Task: estimate the detailed balance with unit sticking on rev-vdW-DF2 result for AlH3(N(CH3)3) adsorbed on Al-terminated D023-ZrAl3(110) (remark: this method missed its lab check on binding energies; some starts fell apart, so it may be short-lived).
Answer: log10(kd/s⁻¹) for desorption at 200 °C -0.4, log10(kd/s⁻¹) for desorption at 300 °C 2.7 and log10(kd/s⁻¹) for desorption at 400 °C 4.9

Task: estimate the detailed balance with unit sticking on r2SCAN+rVV10//rev-vdW-DF2 result for AlH2F on Al-terminated NiAl(100) (remark: the same calculation in rev-vdW-DF2 missed its lab check on binding energies).
Answer: log10(kd/s⁻¹) for desorption at 200 °C -13.7, log10(kd/s⁻¹) for desorption at 300 °C -8.4 and log10(kd/s⁻¹) for desorption at 400 °C -4.7

Q: What does detailed balance with unit sticking on optB88-vdW//rev-vdW-DF2 give for C2H2 on Al-terminated Ni2Al3(10-11) (remark: the same calculation in rev-vdW-DF2 missed its lab check on binding energies)?
A: The log10(kd/s⁻¹) for desorption at 200 °C is -13.9, the log10(kd/s⁻¹) for desorption at 300 °C is -8.5 and the log10(kd/s⁻¹) for desorption at 400 °C is -4.7.

Task: estimate the detailed balance with unit sticking on RPBE//rev-vdW-DF2 result for CH3CCH(ads) on Rh(100) (remark: the same calculation in rev-vdW-DF2 missed its lab check on binding energies).
Answer: log10(kd/s⁻¹) for desorption at 200 °C -6.8, log10(kd/s⁻¹) for desorption at 300 °C -2.6 and log10(kd/s⁻¹) for desorption at 400 °C 0.3